Formula  Case  Functional  Remark  Result
initially bare Si(111), with adatoms and rest atoms (2×2), after adsorbing 5.2 Br per nm²  reaction 1/2 Br2(g) → Br(surface), 1.53 nm² cell  HSE06//r2SCAN+rVV10  r2SCAN+rVV10 missed its lab check on metals; a rebuilt layer, which a real surface needn't reach  coverage-averaged reaction energy, 0 → this coverage -2.22 eV; interval-averaged reaction energy (coverage from 3.9/nm² to the current coverage) -1.94 eV
gallium-doped Hf0.5Zr0.5O2, monoclinic P21/c polymorph, 12.5% cation-site substitution, 3.12% of O sites vacant as compensation  εxx = εyy = 0% referred to the polar phase's (111) plane, this phase's own lowest-energy orientation, one SQS realization, Hf14Zr14Ga4O62  HSE06 on r2SCAN+rVV10 geometries  not checked against measurements; the monoclinic phase is strongly distorted  energy relative to the polar orthorhombic Pca2_1 film -0.2 meV per formula unit
amorphous InGaZnO4 of low density (4.75 g/cm³)  O atom (neighbours Ga at 1.94 Å (which has 4 O), Zn at 2.00 Å (4 O), In at 2.17 Å (5 O), In at 2.25 Å (5 O); 1.8 Å from the defect) at an O vacancy (charge +2; the missing O was bonded to 2 In and 1 Ga; nearest metals Ga at 1.7 Å, In at 2.5 Å, In at 2.7 Å, Zn at 3.1 Å and In at 3.4 Å)  r2SCAN with a full core hole  such values missed their lab check; a learned potential made the glass  change in oxygen K-edge X-ray absorption onset energy from that of the same atom without the defect 0.48 eV; ΔE_centroid (O K-edge XAS, relative to the same atom without the defect) 0.25 eV
anatase TiO2 with 2 In for Ti and 1 Mo for Ti in 16 formula units  lowest arrangement found, stress-free, space group C2, the ideal anatase cell's axes a ≤ b, single domain at 0 K and fixed strain  DFT-PBEsol  the same calculation in r2SCAN+rVV10 missed its lab check; functionals disagree over twofold along one direction; functionals disagree on whether it's polar; the cell is polar, so this may be a frozen ferroelectric's response  lowest principal value of the static dielectric constant κ 24.8; intermediate principal static dielectric constant 58.8; static dielectric constant εs (largest principal component) 63.3